compound  space group  method  density of states at the Fermi level [per eV per atom]
Ca$_{4}$RhO$_{6}$  R$\bar{3}$c  r2SCAN meta-GGA  0.11
LaCu$_{2}$InSi  P4/nmm  r2SCAN meta-GGA  0.38
Pd$_{4}$Ag$_{2}$Au$_{3}$  C2/m  r2SCAN meta-GGA  0.41
Ni$_{2}$CuZn$_{8}$  C2/m  r2SCAN meta-GGA  0.31
Zr$_{4}$Co$_{3}$Rh  Pm  r2SCAN meta-GGA  0.54
Y2MgCu3Ga4  P-4m2  r2SCAN meta-GGA  0.45
AgV4S8  Pm  r2SCAN+rVV10  0.16
Sc$_{10}$Ge$_{4}$N$_{3}$  I4/mmm  r2SCAN meta-GGA  0.61
Sc2HfB6  P6/mmm  r2SCAN meta-GGA  0.24
Ta$_{2}$VB$_{2}$  P4/mbm  r2SCAN meta-GGA  0.29
Y$_{4}$C$_{2}$TeSe  P$\bar{6}$m2  r2SCAN meta-GGA  0.10
La$_{2}$YSn  P4/mmm  r2SCAN meta-GGA  1.03
FeTiIrO$_{6}$  P$\bar{3}$1c  r2SCAN+U  0.31
La$_{8}$Sb$_{3}$P$_{3}$  C2  r2SCAN+rVV10  0.83
TiZn$_{16}$  Cmcm  r2SCAN meta-GGA  0.24
ScCo$_{2}$B$_{6}$  Immm  r2SCAN meta-GGA  0.30
Ca$_{2}$ScPd$_{4}$Sn$_{3}$  P$\bar{4}$m2  r2SCAN meta-GGA  0.46
Hf$_{2}$Co$_{7}$  Fmmm  r2SCAN meta-GGA  0.93
La$_{3}$NiZn  C2/m  r2SCAN meta-GGA  0.78
BaLa$_{2}$Ga$_{6}$  P6/mmm  r2SCAN meta-GGA  0.58
TiNiRhSn  F-43m  r2SCAN meta-GGA  0.86
Sc$_{2}$Co$_{2}$Ge$_{2}$C  C2/m  r2SCAN meta-GGA  0.54
Ho$_{5}$Ni$_{2}$Bi  I4/mcm  r2SCAN meta-GGA  0.79
Sc$_{2}$HfZrAs$_{4}$  P2/m  r2SCAN meta-GGA  0.42